Mo2NbGe6 [C222]; PBE+SOC (remark: doubtful: it includes the strain energy of another functional's geometry); E_form -0.18 eV per atom